Computed values

crystal; symmetry; system; theory; theoretical minimum vertical band gap [eV]
NaLa2TaO6; P21/c; +2.4% biaxial strain in the (100) plane, other dimensions held; hybrid DFT (HSE06); 5.772